Calculated properties

formula & symmetry & functional & theoretical electronic band gap [eV] \\
\hline
tetragonal MgIrIn$_{5}$ & P4/mmm, #123 & r²SCAN & 0.00 \\
orthorhombic SiTeS & Pbcm, #57 & r²SCAN & 1.44 \\